When SiH2Cl adsorbed on Ni/Si-terminated NiSi(111) precovered with 0.6 iPr-dad per nm² (1.54 nm² cell, iPr-dad: 1,4-diisopropyl-1,4-diazabutadiene) is calculated with RPBE//rev-vdW-DF2 (remark: the same calculation in rev-vdW-DF2 missed its lab check on clean surfaces), the E<sub>f</sub> [SiH<sub>4</sub>(g)/HCl(g)/H<sub>2</sub>(g) reference] is -1.21 eV.

When the band of the scissor of CH2 bonded to C and Si (one mode per cell) at the reacting site after the step O-H* + Si(nPr)Cl3 → O-Si(nPr)Cl2* + HCl on hydroxylated monoclinic HfO2(-111), with 2.3 terminal OH and 2.3 bridging OH per nm² (1.3 nm² cell) is calculated with PBEsol (remark: such values missed their lab check in r2SCAN+rVV10; the product may have lower forms), the harmonic wavenumber is 1366 cm^-1.

We ran r2SCAN+rVV10 on a (001) rs-MgO/rs-ZnO SL (3 and 1 cation planes in turn, stress-free, space group P4/mmm, pseudocubic axes a ≤ b) (remark: not checked against measurements; from finite fields, so perhaps 2-3% low) and found that its ε<sub>∞</sub>,aa is 3.34, its b-axis optical permittivity is 3.34 and its ε<sub>∞</sub> (E ∥ c) is 3.29.

We ran r2SCAN+rVV10 on rescaled rev-vdW-DF2 geometries on Hf substituted for one Mo atom 0.1 Å beneath the Mo/Si-terminated tetragonal MoSi<sub>2</sub>(110) surface (remark: the same calculation in rev-vdW-DF2 missed its lab check on pure metals) and found that its substitution energy E<sub>sub</sub> (Hf on the Mo site, elemental solid reference states) is -0.18 eV and its segregation energy ΔE<sub>seg</sub> referenced to a like site 4.6 Å beneath the surface (negative values favour this site) is -1.34 eV.

We ran DD-r2SCAN on Ga on Zn's site next to a vacancy of In in InGaZnO4 in P2/m (with its cations ordered, on the In site with 6 O neighbours at a mean 2.19 Å, net spin 1 μB at charge -1 and 0 μB at charge -2) (remark: from an extrapolated curve; such barriers missed their lab check, and real ones can be far lower) and found that its classical activation energy for hole capture at charge -2, from the CC diagram is 0.16 eV.

When a loss peak (mostly the O-H stretch of weakly hydrogen-bonded OH bonded to Si) in the infrared difference spectrum (after less before, reacting groups only, field normal to the surface, 20 cm-1 line width) of the step O-MoCl4* + N2H4 → O-MoCl3(NHNH2)* + HCl (earlier: MoCl5 binds at O-H and loses Cl as HCl) on (101)-oriented alpha-cristobalite SiO<sub>2</sub> with 4.9 Q3 Si-OH surface sites per nm² (1.6 nm² cell) is calculated with r2SCAN+rVV10 (remark: not checked against measurements; the product may have lower forms), the IR int. loss (normalized per cell, height-matched single line) is 150 km/mol.

We ran r2SCAN on an In atom (bonded to 6 O at 2.06 to 2.25 Å) in In<sub>2</sub>O<sub>3</sub> (amorphous) (defect-free, quenched sample 6) (remark: such values missed their lab check, which had only other elements; a learned potential made the glass) and found that its ¹¹⁵In quadrupolar coupling constant C_Q is -121 MHz and its η (EFG) is 0.09.

When a Ti atom (in C8H25N4Ti; bonded to 4 N, and to O of the surface) of reacted Ti(NMe2)4 (turned into C8H25N4Ti (with H from the slab, on O)) on hydroxylated anatase TiO<sub>2</sub>(001) at a terminal OH coverage of 4.7 nm⁻² (coverage 0.78 per nm²) is calculated with HSE06 ΔSCF on r2SCAN+rVV10 geometries (remark: its lab check passed, but had no case like this; the real surface's full reconstruction is left out; other products may be lower; less sure for a transition metal in a compound), the XPS chemical shift of Ti 2p3/2 from the substrate component is -2.03 eV.

We ran HSE06 on H_i near the m-ZrO<sub>2</sub>(001)/a-SiO<sub>2</sub> interface (1.5 Å into the amorphous SiO2 from interface 1, bonded to 1 O at charge +1, bonded to 1 Si at charge -1) (remark: one site in one model; includes a wider rearrangement of the stack; not converged with the cell's size; its depth differs with its charge; this method missed its lab check) and found that its (+1/-1) charge transition level above the VBM of monoclinic ZrO<sub>2</sub> is 4.33 eV, its depth of the (+1/-1) transition level below the m-ZrO<sub>2</sub> conduction-band edge is 0.88 eV, its (+1/-1) charge transition level above the VBM of amorphous SiO<sub>2</sub> is 4.87 eV and its energy from the +1/-1 transition level up to the amorphous SiO<sub>2</sub> CBM is 2.60 eV.

When gaseous ZrCl4(C2H4) (name: tetrachloro(ethylene)zirconium) is calculated with binary-encounter-Bethe (BEB) theory on G0W0 levels//ωB97X-D3(BJ) (remark: not checked against measurements), the total electron-impact ionization cross section at 12 eV is 0.205 Å², the total electron-impact ionization cross section at 15 eV is 3.13 Å², the total electron-impact ionization cross section at 20 eV is 8.82 Å², the total electron-impact ionization cross section at 30 eV is 16.3 Å², the total electron-impact ionization cross section at 50 eV is 22.1 Å² and the total electron-impact ionization cross section at 70 eV is 23.1 Å².

When the reaction 1/2 H2(g) → H(surface) on H/ZrN(100) with 7.2 H atoms nm⁻² adsorbed on the originally clean surface (0.84 nm² cell) is calculated with rev-vdW-DF2//r2SCAN+rVV10 (remark: not checked against measurements; a rebuilt layer, which a real surface needn't reach), the average reaction energy from zero to this coverage is 0.02 eV and the mean energy change of the reaction on going from 4.8 nm⁻² to this coverage is 0.04 eV.

When the aqueous cleavage of the Si-N bond of Si(NH2)3-N(SiH3)2 (a cluster model of silicon nitride) by water (helped by H2SO4) (3 further explicit waters, etchant at 1 mol/L, its parts already together, associative path) is calculated with r2SCAN-D4/SMD//B3LYP-D4 (remark: this method missed its lab check), the ΔG<sub>TS4</sub> relative to the sum of the isolated reactants (Si-N scission, T = 25 °C) is -42.8 kJ/mol.

We ran r2SCAN on an O atom (bonded to 3 In and 1 Zn; 3.43 Å from the defect) at an O vacancy holding two H (charge +2; as one H on metal and a hydroxyl; the missing O was bonded to 3 In and 1 Zn; nearest metals In at 2.1 Å, In at 2.1 Å, In at 2.6 Å, Zn at 2.9 Å and In at 3.2 Å) in amorphous InZnO_x (In/Zn = 2/1) (remark: not checked against measurements; a learned potential made the glass; without the cell's charged background, about 0.2 eV higher per unit of positive charge; with the core hole its sign may differ) and found that its O 1s binding energy shift without final-state effects, relative to the O average in the defect-free film is 0.38 eV and its initial-state O 1s core-level binding energy shift relative to the same atom in the defect-free structure is 0.14 eV.

When a C atom (in C2H5O; bonded to 2 H, O and C) of reacted EtOH (split into C2H5O (on Y) and H (on O)) on hydroxyl-terminated bixbyite Y<sub>2</sub>O<sub>3</sub>(111) with 3.1 bridging OH groups per square nanometer (coverage 0.52 per nm²) is calculated with r2SCAN+rVV10 (remark: other products may be lower), the minimum bond distance r<sub>min</sub>(C–H) is 1.10 Å, the max. C-H bond distance is 1.11 Å, the bond length d(C-O) is 1.38 Å, the carbon–carbon bond length is 1.53 Å and the z coordinate relative to the highest non-hydrogen atom of the slab without adsorbate is 1.7 Å.

We ran r2SCAN+rVV10 on an O vacancy near the interface of amorphous Al2O3 on monolayer WSe2 (4.9 Å into the amorphous Al2O3 from interface 2, at a site bonded to 3 Al) (remark: one site in one model; one charge is only metastable; not converged with the cell's size; a lower structure may be missing; the same calculation in HSE06 missed its lab check) and found that its energy separation from the monolayer WSe<sub>2</sub> VBM up to the (+2/+1) transition level is 1.54 eV.

When monoclinic HfO<sub>2</sub> (P21/c) alloyed with Al and W at 12.5% and 6.25% of the metal sites, respectively (stress-free, one quasi-random Hf26Al4W2O64 cell) is calculated with r2SCAN+rVV10 (remark: not checked against measurements), the energy referenced to the polar Pca21 structure is -62.7 meV per formula unit.

We ran RPBE + harmonic transition-state theory on rescaled rev-vdW-DF2 geometries and vibrations on N diffusion toward the bulk at the Sc-terminated ScSi(010) surface (axes c < a < b, 1.7 N atoms/nm², from its most stable site on the surface to that up to 2.15 Å deep) (remark: not checked against measurements; run without spin, though it may be magnetic) and found that its rate constant at 200 °C expressed as log₁₀(k/s⁻¹) is -5.3, its rate constant at 300 °C expressed as log₁₀(k/s⁻¹) is -2.1 and its rate constant at 400 °C expressed as log₁₀(k/s⁻¹) is 0.1.

When the B step (close-packed, with a triangular microfacet) on the Ti-ended (111) surface of cubic titanium(III) nitride in Fm-3m, #225 (unreconstructed, one layer high, from the vicinal (221) surface with terraces 8.6 Å wide, second lowest-energy edge termination in PBEsol at midway chemical potentials, whose least coordinated atom is Ti with 2 neighbours, with 0.33 fewer N atoms per period than the crystal and its terraces would have) is calculated with LDA on rescaled PBEsol geometries (remark: the same calculation in r2SCAN+rVV10 missed its lab check; the unreconstructed terrace may be unstable against steps), the step formation energy per period at chemical potentials midway between the elemental limits is 938 meV, the E<sub>step</sub> per unit length (μ midway between the pure-element limits) is 317.3 meV/Å, the step energy per repeat unit under Ti-rich conditions (Δμ_Ti = 0 relative to elemental Ti) is 212 meV and the step energy per repeat unit under N-rich conditions (Δμ_N = 0 relative to elemental N) is 1664 meV.

We ran r2SCAN on the O-H pair (O<sub>C</sub>–H<sub>i</sub>) in 4H-carborundum (on the quasi-cubic site of C, net spin 0 μB at charge +1 and 1 μB at charge 0, in a metastable form at charge +1) (remark: from an extrapolated curve; such values missed their lab check) and found that its relaxation energy in charge state 0, from the equilibrium geometry of charge state +1 is 0.30 eV and its Huang–Rhys factor in charge state 0, starting from the geometry of charge state +1 is 5.7.

When the B-Se pair (B<sub>Si</sub>–Se<sub>Si</sub>) in elemental silicon-I (charge 0, spin 1/2, about Cs symmetry, nucleus: Se with 1 B at 2.38 Å and 3 Si at 2.51 to 2.54 Å, part of the defect, 2.53 Å from the atom with the most spin) is calculated with PBEsol on HSE06 geometries (remark: probably depends on the cell's size; the isotropic part lacks core polarization; in a test radical the isotropic part was over 25% off the all-electron value), the selenium-77 isotropic hfcc is 1247 MHz and the uniaxial hyperfine parameter (A∥ − A<sub>iso</sub>)/2 of selenium-77 is 1.85 MHz.

We ran r2SCAN molecular dynamics on a recoiling Al atom in Al2O3 (corundum structure, bonded to 6 O, 190-atom cell at 0 K, kicked about 3° off [000-1], 61° from pointing at a bonded neighbour, on a line that passes 0.2 Å from the Al atom 3.8 Å ahead, one trajectory after a recoil of 15.7 eV) and found that its primary knock-on atom (PKA) kinetic energy E<sub>k</sub> at a simulation time of 3.19 fs is 14.80 eV, its primary knock-on atom (PKA) kinetic energy E<sub>k</sub> at a simulation time of 5.31 fs is 13.65 eV, its primary knock-on atom (PKA) kinetic energy E<sub>k</sub> at a simulation time of 7.48 fs is 12.53 eV, its primary knock-on atom (PKA) kinetic energy E<sub>k</sub> at a simulation time of 10.9 fs is 11.33 eV, its primary knock-on atom (PKA) kinetic energy E<sub>k</sub> at a simulation time of 15.78 fs is 10.04 eV and its primary knock-on atom (PKA) kinetic energy E<sub>k</sub> at a simulation time of 23.73 fs is 4.73 eV.

We ran r2SCAN with HSE06 band edges on Pb on C's site in Si2CN4 in Aea2 (with chemical potentials relative to the elements of 0 eV for Pb and 0 eV for C) (remark: the host itself is unstable; the chemical potentials are unsure; not converged with the cell's size; not checked against measurements) and found that its defect formation energy at the valence band maximum (q = +1) is 4.12 eV, its defect formation energy at the valence band maximum (q = 0) is 5.23 eV, its defect formation energy at the valence band maximum (q = -1) is 7.87 eV, its defect formation energy at the valence band maximum (q = -2) is 11.18 eV and its defect formation enthalpy with the Fermi energy at midgap is 4.99 eV.

We ran PBEsol on randomly placed Si atoms on Al sites in cubic IrAl in Pm-3m, #221 (2.8 per 100 lattice sites, or 6% of the Al sites) and found that its RMS atomic displacement from lattice sites is 0.03 Å and its ε<sub>max</sub>, largest principal strain against the volume-matched perfect crystal, in any cell, ±2 pp is 0.1 %.

When a Zn atom (bonded to 3 O and 1 H; to 3 O without the defect; 2.08 Å from the defect) at an O vacancy holding two H (charge 0; as two H on metals; the missing O was bonded to 4 Zn; nearest metals Zn at 1.9 Å, Zn at 1.9 Å, Zn at 1.9 Å, Zn at 2.2 Å and Ga at 3.5 Å) in amorphous In-Ga-Zn oxide (In:Ga:Zn = 5:1:6) is calculated with LAK on r2SCAN geometries (remark: such values missed their lab check; a learned potential made the glass), the C_Q(⁶⁷Zn) is 47.4 MHz.